Simulation summary

Task: estimate the RPA@r2SCAN result for rutile TiO2 [P42/mnm].
Answer: formation energy from the elements -3.19 eV per atom
Experiment gives it a formation enthalpy of -944 kJ/mol (rutile, 298 K).